F atom adsorbed on the Ir(100) surface by rev-vdW-DF2 => shortest adsorbate-to-substrate F–Ir bond distance 2.13 Å